Calculated properties

Calculations on Mo2Ni4Al3Ga3 (space group I4/mmm) with GGA-PBEsol yield a formation energy from the elements of -0.37 eV atom⁻¹. With SevenNet-0 (machine-learned potential), we obtain for Al3Cu2Ni (space group Imma) a V/N of 15.0 Å3/atom.